Simulation summary

PBEsol run on B2 CoFe finished: density of states within about 0.2 eV of the Fermi energy = 0.635 states/eV per atom, average electron speed at the Fermi level = 4.185 10⁵ m/s, spin polarization around the Fermi energy = -50.72 %, largest local magnetic moment (spin contribution) = 2.822 Bohr magnetons [experiment: ordered moment 2.9 μB (for Fe, ordered alloy, neutron diffraction and magnetometer)]